{"formula": "Zn12Ag3Cu", "sg": "P4/mmm", "xc": "DFT (r2SCAN)", "electrons per atom (filled shells, Cu 3d)": 9.8, "band centre from the Fermi level (filled shells, Cu 3d) [eV]": -3.66, "electrons per atom (filled shells, Ag 4d)": 9.8, "band centre from the Fermi level (filled shells, Ag 4d) [eV]": -5.88, "electrons per atom (filled shells, Zn 3d)": 10, "band centre from the Fermi level (filled shells, Zn 3d) [eV]": -8.08}
{"formula": "RuTi2Sc", "sg": "Immm", "xc": "DFT (r2SCAN)", "shear modulus [GPa]": 71.3, "Young's modulus [GPa]": 180, "Poisson ratio": 0.26, "density [g/cm³]": 5.83, "hydrostatic bulk modulus [GPa]": 125, "universal anisotropy index": 0.16}
{"formula": "AlRbCsF6", "sg": "P3m1", "xc": "DFT (r2SCAN)", "plasma frequency [eV]": 0.43, "rms Fermi velocity [×10⁵ m/s]": 0.28, "resistivity times mean free path [×10⁻¹⁶ Ω m²]": 80.2, "lowest plasma frequency [eV]": 0.27, "highest plasma frequency [eV]": 0.49, "resistivity times mean free path along best axis [×10⁻¹⁶ Ω m²]": 63.3}
{"formula": "TiMn2Ge", "sg": "Fm-3m", "xc": "DFT (r2SCAN)", "interband ε2 (0.5 eV)": 17, "interband ε2 (0.75 eV)": 33, "interband ε2 (1 eV)": 37, "interband ε2 (1.25 eV)": 21, "interband ε2 (1.5 eV)": 19, "interband ε2 (2 eV)": 19}
{"formula": "SnCo2Zr2", "sg": "Cmmm", "xc": "DFT (r2SCAN)", "nearest neighbours (Co–Co) [Å]": 2.42, "nearest neighbours (Co–Sn) [Å]": 2.64, "nearest neighbours (Zr–Co) [Å]": 2.71}
{"formula": "Na2Ba3Cr4F20", "sg": "P21/c", "xc": "r2SCAN+U", "electron density of states mass [m_e]": 16, "effective density of conduction states at 300 K [per cm³]": 1.6e+21, "distance to the next conduction band of its spin [eV]": 0.00, "distance to the conduction bottom of the other spin [eV]": 0.95, "hole density of states mass [m_e]": 17, "effective density of valence states at 300 K [per cm³]": 1.7e+21}
{"formula": "MgCeLi2Se4", "sg": "P2/m", "xc": "r2SCAN shifted to the HSE06 gap", "theoretical onset above band gap [eV]": 0.17, "onset of direct absorption at 10 per μm [eV]": 2.21, "direct absorption at 589 nm [per μm]": 8.6, "efficiency of an ideal solar cell 0.5 μm thick by direct absorption [%]": 24.3}
{"formula": "Zn4MoTi", "sg": "F-43m", "xc": "DFT (r2SCAN)", "field gradient Vzz (Ti) [×10²¹ V/m²]": 0.00, "field gradient Vzz (Mo) [×10²¹ V/m²]": 0.00, "field gradient Vzz (Zn) [×10²¹ V/m²]": 4.68, "field gradient's asymmetry (Zn)": 0.00, "quadrupole coupling size (Zn) [MHz]": 13.8, "highest NQR line (Zn) [MHz]": 4.14}